First-principles data

the loss of one H atom from adsorbed NH₃ to the Co/Si-terminated CoSi(100) surface, leaving NH₂* and H* was studied in rev-vdW-DF2 (remark: not checked against measurements), where its energy of reaction with all species adsorbed separately equals 0.07 eV.
the reactant complex of the gas-phase reaction Hf(CH3O)(MeCp)2(CH3) + SiH3NHSiH3 → Hf(N(SiH3)2)(CH3O)(MeCp)2 + CH4 (singlet; second reactant: a molecular model of an imide bridge; surface modeled: silicon nitride) was studied in ωB97M-V//ωB97X-D3(BJ) (remark: not checked against measurements), where its H − H(separated reactants) at 298 K equals -31.8 kJ/mol.
Within r2SCAN-D4/SMD//B3LYP-D4, OH⁻ attack on Si(OH)₂F-F in water leading to Si–F cleavage (3 further explicit waters, etchant at 1 mol/L, associative path) (remark: this method missed its lab check) is found to have a relative Gibbs energy of the pre-reactive complex (25 °C, separated reactants as zero) of -39.9 kJ/mol, a relative Gibbs energy of TS1 (Si-O bond forming and H transfer, 25 °C, separated reactants taken as zero) of 9.4 kJ/mol, a ΔG(INT) vs. separated reactants (adduct, 25 °C) of -53.6 kJ/mol, a Gibbs free energy of TS2 (Si–F bond cleavage) relative to the separated reactants at 25 °C of -35.5 kJ/mol and a ΔG(separated reactants → product complex) at 25 °C of -56.6 kJ/mol.
Within r2SCAN+rVV10, the reaction C2H5O* + H2 → EtOH + H* at a full inhibitor layer of ethanol (bound by EtOH + OH* → C2H5O* + H2O; 5.9 per nm²) on amorphous HfO₂ with 6.7 OH/nm² (1.19 nm² cell) (remark: one patch of a glass that a learned potential made; the reference surface relaxed to a lower form) is found to have a r(H–Hf) for the bond formed, product structure of 1.88 angstrom.
Within scalar-relativistic r2SCAN, a free pair of neutral chlorine and copper atoms (lowest electronic state found, relative to the separate atoms) (remark: not checked against measurements) is found to have an energy relative to the separated atoms at R = 1.1 Å of 36.59 eV, an energy relative to the separated atoms at R = 1.2 Å of 21.87 eV, an energy relative to the separated atoms at R = 1.3 Å of 12.15 eV, an energy relative to the separated atoms at R = 1.4 Å of 5.770 eV, an energy relative to the separated atoms at R = 1.5 Å of 1.664 eV and an energy relative to the separated atoms at R = 1.6 Å of -0.904 eV.
The reaction C5H13O2Si* + H* → C3H8 + C2H6O2Si* at a full inhibitor layer of trimethoxy(propyl)silane (bound by Si(nPr)(OMe)3 + H* → SiC5H13O2* + CH4O; 2.0 per nm²) on amorphous TiO₂ with 4.1 OH/nm² (1.46 nm² cell) was studied in ωB97M-V//r2SCAN+rVV10 (remark: r2SCAN+rVV10 missed its lab check on layers' densities and losses; a higher saddle may lie on the way; one patch of a glass that a learned potential made; other bonds change too), where its energy barrier equals 2.23 eV.
Ca_{Al} in B3 AlAs was studied in HSE06, where its Ca–As nearest-neighbour bond length for charge +1 equals 2.83 angstrom, its displacement of Ca from the lattice site in charge state +1 equals 1.03 angstrom, its Ca–As nearest-neighbour bond length for charge 0 equals 2.73 angstrom, its displacement of Ca from the lattice site in charge state 0 equals 0.62 angstrom, its Ca–As nearest-neighbour bond length for charge -1 equals 2.68 angstrom and its displacement of Ca from the lattice site in charge state -1 equals 0.14 angstrom.
An O atom (of a hydroxyl; neighbours Ga at 2.05 Å (which has 5 O), Ga at 2.10 Å (5 O), Zn at 2.18 Å (4 O); H at 0.966 Å; 0.97 Å from the defect) at interstitial H (charge -1; as a hydroxyl; nearest metals Ga at 2.5 Å, Ga at 2.6 Å, Zn at 2.6 Å, Ga at 2.8 Å and Zn at 2.9 Å) in amorphous InGaZnO4 (cooled at 270 K/ps) was studied in r2SCAN (remark: such values missed their lab check; a learned potential made the glass; it may ionize in a larger cell; metals trap two of the electrons, and in HSE06 such forms are almost never as stable as charge +1), where its ¹⁷O quadrupolar coupling constant C_Q equals -6.74 MHz and its electric-field-gradient (EFG) asymmetry η equals 0.58.
the gas-phase dissociative electron attachment e⁻ + EtNH2 → CH3CHNH2 + H⁻ (parent molecule: ethylamine) was studied in r2SCAN-D4//ωB97X-D3(BJ) (remark: not checked against measurements), where its Eth (thermochemical, 0 K) equals 2.95 eV.
Within r2SCAN, Sc at the (101̄1)[12̄10] symmetric tilt boundary in hexagonal close-packed Ru (substituting for Ru, 2.53 solute atoms per nm²) is found to have a nearest-neighbor Sc-Ru distance (shortest) of 2.65 angstrom, a Q_Bader of solute Sc of 1.51 e and an extra boundary-normal displacement of the grains compared with the clean boundary (positive = expansion) of 0.08 angstrom.
One H2O molecule in Ta₂O₅ with an amorphous structure (at one cell's bottleneck, in a ring of 5 Ta and 5 O atoms, centred 1.7 Å from the nearest atom of the undisturbed glass, closest contact H to O 1.77 Å) was studied in r2SCAN on r2SCAN+rVV10 geometries (remark: not checked against measurements; a learned potential made the glass; for the intact gas, which may also react with the glass; a lower path may be missing), where its gas permeation barrier, taken as the maximum insertion energy along the easiest path through the glass with respect to the free gas equals 1.26 eV and its diffusion barrier (highest point on the lowest-barrier path through the glass, relative to the lowest-energy site) equals 2.21 eV.
Sc_{Si} in 4H-SiC (P6₃mc, No. 186) (4H polytype, quasi-cubic (k) Si site, charge -1) was studied in r2SCAN + T-matrix (remark: not checked against measurements; the defect's scattering is probably a little low; a weak resonance can come from the cell's size), where its resonant frequency of phonon–defect scattering equals 5.5 THz.
Within ωB97M(2)//PBE0-D3(BJ), the gas-phase reaction Sn(iPr)(NMe2)3 + HF → Sn(iPr)F(NMe2)2 + HNMe2 (remark: not checked against measurements; the reactants first form a complex; the barrier from the reactants' complex may be much higher) is found to have a Δ‡H (one step, 298 K, from separated reactants) of -60.5 kJ/mol.
Within LAK, maldonite (Au₂Bi) (r2SCAN structure) is found to have a product of bulk resistivity and electron mean free path, ρ₀λ, for constant mean free path of 21.5 ×10⁻¹⁶ Ω m².
A Ga atom (bonded to 4 O at 1.83 to 1.86 Å) in amorphous In-Ga-Zn oxide (In:Ga:Zn = 1:3:2) (defect-free, quenched sample 5) was studied in r2SCAN with semicore states (remark: such values missed their lab check; a learned potential made the glass), where its NQCC C_Q for Ga-71 equals -11.8 MHz.
the fcc Cu(111) / about 10 Å of melt-quenched W5Si3 / fcc Cu(111) junction (the lowest in energy of 3 small samples, listed from the bottom up, close-packed rows parallel, the two leads twinned) was studied in r2SCAN (remark: a learned potential made the glass), where its Bader charge of interlayer W, averaged over atoms equals 0.21 e and its Bader charge of interlayer Si, averaged over atoms equals -0.25 e.